DFT results

Y₂Si₂O₇ (space group Fd3̄m, no. 227), +1% uniaxial strain along [110], other dimensions held
functional: mTASK
remark: doubtful
directionally averaged hole effective mass (harmonic mean): 1.589 m0

ordered Cu₂Cd₀.₅Hg₀.₅Br₄ (space group Amm2, no. 38)
functional: r²SCAN
directionally averaged hole effective mass (harmonic mean): 0.780 m0
median of the optical transition energies: 5.324 eV

lithium niobium oxide Li₃NbO₄ (space group I4̄2m, no. 121), on the lattice of Li3VO4
functional: r2SCAN-L
remark: doubtful
directionally averaged hole effective mass (harmonic mean): 2.559 m0

magnesium zinc sulfide MgZn₅S₆ (space group C222, no. 21), -3% uniaxial strain along [001], other dimensions held
functional: r²SCAN
directionally averaged hole effective mass (harmonic mean): 0.506 m0
median of the optical transition energies: 7.021 eV
energy relative to the unstrained structure: 6.346 meV/atom
uniaxial stress σ (positive in tension): -3.210 GPa

CdI2-type SiS₂, at 4 GPa
functional: r2SCAN-L
directionally averaged hole effective mass (harmonic mean): 0.583 m0

CH₇P₇O₄ (space group Pc, no. 7)
functional: rVV10
remark: doubtful
directionally averaged hole effective mass (harmonic mean): 1.183 m0

Cs₂TiClBr₅ (space group I4mm, no. 107)
functional: LAK
remark: doubtful
directionally averaged hole effective mass (harmonic mean): 1.331 m0

SrLiSeF (space group P4/nmm, no. 129)
functional: GGA-PBEsol
remark: doubtful
directionally averaged hole effective mass (harmonic mean): 0.722 m0

C₁₆H₆Cl₂N₄ (space group P2₁/c, no. 14)
functional: r2SCAN+D3(BJ)
remark: doubtful
directionally averaged hole effective mass (harmonic mean): 3.172 m0

ordered CuGa₀.₅Al₀.₅SSe (space group C2, no. 5)
functional: SCAN
directionally averaged hole effective mass (harmonic mean): 0.498 m0

C₁₇H₁₀N₅O₈Se₄ (space group P1̄, no. 2), on the lattice of C17H10N5O8S4
functional: r2SCAN+D3(BJ)
directionally averaged hole effective mass (harmonic mean): 2.070 m0
isotropic shear modulus μ (Hill approximation): 6.59 GPa
isotropic Young's modulus in the Voigt–Reuss–Hill (VRH) scheme: 17.58 GPa
ν_VRH: 0.333

MgSnSi₂O₇ (space group C2, no. 5)
functional: r²SCAN
remark: doubtful
directionally averaged hole effective mass (harmonic mean): 2.510 m0

potassium thallium iodide KTlI₂ (space group R3̄m, no. 166), at 4 GPa
functional: GLLB-SC
directionally averaged hole effective mass (harmonic mean): 0.734 m0

ordered Mg₀.₂₅Zn₀.₇₅Se₀.₇₅Te₀.₂₅ (space group R3m, no. 160)
functional: SOGGA
directionally averaged hole effective mass (harmonic mean): 0.251 m0

Bi₃AsTe₆ (space group R3m, no. 160)
functional: SCAN+rVV10
remark: doubtful: the gap is so narrow that the bands may be inverted
directionally averaged hole effective mass (harmonic mean): 0.109 m0

SrMg₂P₂O₈ (space group R3̄, no. 148)
functional: GGA-PBEsol
remark: doubtful
directionally averaged hole effective mass (harmonic mean): 2.281 m0

Bi2SSe2 (space group C2/m), at 0.5 GPa
functional: LDA
remark: doubtful
directionally averaged hole effective mass (harmonic mean): 0.648 m0

tetragonal CHN, at 3 GPa
functional: r2SCAN+rVV10
remark: doubtful
directionally averaged hole effective mass (harmonic mean): 1.913 m0

BaSrGeAs₂ (space group P2₁, no. 4), +1.5% biaxial strain in the (001) plane
functional: GGA-PBEsol
directionally averaged hole effective mass (harmonic mean): 0.684 m0
energy relative to the unstrained structure: 3.215 meV/atom
half-trace of the in-plane stress tensor (compression negative): 1.216 GPa

ordered Li₀.₅Na₀.₅BiTi₂O₆ (space group Amm2, no. 38)
functional: GGA-PBEsol
remark: doubtful: it relaxed to a cell whose proportions differ from the given one's by over 8%
directionally averaged hole effective mass (harmonic mean): 1.305 m0

Hf₄SnS₉Se (space group P3m1, no. 156)
functional: SCAN
directionally averaged hole effective mass (harmonic mean): 0.320 m0

Li₄OBr₂ (space group I4/mmm, no. 139), +2% biaxial strain in the (110) plane, other dimensions held
functional: GGA-PBEsol
directionally averaged hole effective mass (harmonic mean): 2.493 m0
energy relative to the unstrained structure: 2.856 meV/atom
half-trace of the in-plane stress tensor (compression negative): 1.514 GPa

MgZnC (space group P-43m)
functional: LDA
directionally averaged hole effective mass (harmonic mean): 0.506 m0
median of the optical transition energies: 4.288 eV

InAl7As7P (space group Cm)
functional: r²SCAN
directionally averaged hole effective mass (harmonic mean): 0.307 m0